Calculations on Cr on Mo's site beside O on S's site in free-standing monolayer 2H-MoS2 with HSE06 (remark: such sites, shapes and spins missed their lab check) yield a distance from the O atom to its nearest neighbour, Cr (charge 0) of 1.98 Å, a Bader charge of the O atom (charge 0) of -1.08 e, a distance from the Cr atom to its nearest neighbour, O (charge -1) of 1.96 Å, a Bader charge of the Cr atom (charge -1) of 1.34 e, a distance from the O atom to its nearest neighbour, Cr (charge -1) of 1.96 Å and a Bader charge of the O atom (charge -1) of -1.08 e.